monoclinic WMo₂S₂Se₄ (space group #8), 2D sheet, 1L nanosheet | PBE+D3(BJ) | directionally averaged hole effective mass (harmonic mean): 0.577 m0
ZrMoN2 (space group P-6m2) | PBEsol | cell length a: 2.937 Å | lattice constant c: 5.821 Å | crystallographic density Dx: 8.217 g/cc | average nearest-neighbor distance ⟨dNN⟩: 2.190 Å | closest atom–atom distance: 2.143 Å
orthorhombic ordered Si₀.₅Ge₀.₅O₂ (100) (space group #65), 9.2-Å-thick slab | PW91 | valence band maximum below the vacuum level: 7.85 eV
orthorhombic ordered WGe₀.₅Si₁.₅ (space group #65), neutral Si vacancy defect (next to 2 Ge, 3 Si and 5 W), 24 atoms per supercell, pure elements as reference | PBE (remark: doubtful: it includes the strain energy of another functional's geometry) | defect formation enthalpy ΔHf: 1.89 eV
trigonal ordered Sn₀.₁₂₅Ge₀.₆₂₅Si₀.₂₅ (space group #156), As substituting for Sn, 1/4 substitution | vdW-DF-cx | DOS near EF (about ±0.4 eV): 0.126 states/eV per atom
Nb3N5 (space group Cmcm), (001) surface, 15.5 Å film | PBE | EA: 3.76 eV
trigonal Ge₂ScGaTe₅ (space group #156) | HSE06 | calculated energy band gap: 0.00 eV
Ga2AsSb (space group P3m1) | PET-OMAD-S+D3(BJ) (machine-learned potential) | formation energy per atom: -0.13 eV/atom
orthorhombic BN (space group #42), 2D sheet, 4 layers thick | HSE03 | calculated energy band gap: 4.75 eV; vs experiment: BN (hexagonal, P63/mmc): band gap 5.9 eV (monolayer, 298 K, approximate value)
2-MnP₄ (001), 9.8-Å-thick slab | PBE+U (remark: doubtful) | EA: 4.55 eV
tetragonal Sr₂Pb₃ (100) (space group #127), 16.9-Å-thick slab | r²SCAN+D3(BJ) | work function Φ: 3.08 eV
trigonal Ge₂Si₃C₃Sn₂ (space group #156) | r2SCAN | DOS near EF (about ±0.4 eV): 0.077 states/eV per atom
rhombohedral CoAlO₃ (101̄1) (space group #148), 7.9-Å-thick slab | PBEsol | E_surf: 2.65 J/m²
hexagonal Ir₃Pt (0001) (space group #194), 6.7-Å-thick slab | rVV10 | DOS near EF (about ±0.2 eV): 1.619 states/eV per atom
orthorhombic CoFe (010) (space group #65), 4.0-Å-thick slab | PBE | magnetic moment per atom: 2.29 μB per atom
orthorhombic ordered K₀.₅Na₀.₅Ta₀.₅Nb₀.₅O₃ (space group #25) | PBE (remark: doubtful) | directionally averaged hole effective mass (harmonic mean): 1.670 m0